DFT-PBEsol run on (101) V8Au surface (space group I4/mmm, No. 139), film thickness 8.7 Å finished: density of electronic states g(E) within roughly 0.2 eV on either side of the Fermi level = 1.411 states/eV per atom
DFT-PBEsol run on Sc3ZnAl3Si2 (space group P-62m), (10-10) surface, 11.6 Å film finished: density of electronic states g(E) within roughly 0.2 eV on either side of the Fermi level = 0.399 states/eV per atom
DFT-PBEsol run on TaNi5 (space group Cmmm, No. 65) finished: density of electronic states g(E) within roughly 0.2 eV on either side of the Fermi level = 0.806 states/eV per atom, Hill shear modulus = 101.5 GPa, E_VRH = 266.5 GPa, Voigt-Reuss-Hill Poisson ratio ν_VRH = 0.313, longitudinal wave speed c_L in a polycrystal = 5.687 km s⁻¹, transverse elastic wave velocity in the polycrystal = 2.968 km s⁻¹
MS1 run on V6Mo2Mn (space group C2/m, No. 12) finished: density of electronic states g(E) within roughly 0.2 eV on either side of the Fermi level = 0.994 states/eV per atom
hybrid DFT (HSE06) run on (11-20) Ba2CaBiO6 surface (space group R-3, No. 148), film thickness 6.1 Å finished: density of electronic states g(E) within roughly 0.2 eV on either side of the Fermi level = 0.606 states/eV per atom
DFT (r2SCAN) run on (110) TiRu2Al surface (space group P4/mmm, No. 123), film thickness 4.3 Å finished: density of electronic states g(E) within roughly 0.2 eV on either side of the Fermi level = 1.097 states/eV per atom
DFT (r2SCAN) run on ZrCoCu2 (space group I4/mmm), (100) surface, 7.2 Å film finished: density of electronic states g(E) within roughly 0.2 eV on either side of the Fermi level = 0.735 states/eV per atom
hybrid DFT (HSE06) run on RuB2, (110) thin film, approx. thickness 7 Å, Al instead of the outermost B finished: density of electronic states g(E) within roughly 0.2 eV on either side of the Fermi level = 0.108 states/eV per atom
hybrid DFT (HSE06) run on La2Ni2Ag (space group P4/mbm), (101) surface, 6.8 Å film finished: density of electronic states g(E) within roughly 0.2 eV on either side of the Fermi level = 0.575 states/eV per atom
HISS run on RhPt4Al5 (space group P4/m) finished: density of electronic states g(E) within roughly 0.2 eV on either side of the Fermi level = 0.234 states/eV per atom
DFT (LDA) run on Ta2W3Mo2 (space group R-3m) finished: density of electronic states g(E) within roughly 0.2 eV on either side of the Fermi level = 0.408 states/eV per atom
DFT-PBEsol run on (11-20) MoRuGe surface (space group P-6m2, No. 187), film thickness 4.2 Å finished: density of electronic states g(E) within roughly 0.2 eV on either side of the Fermi level = 0.898 states/eV per atom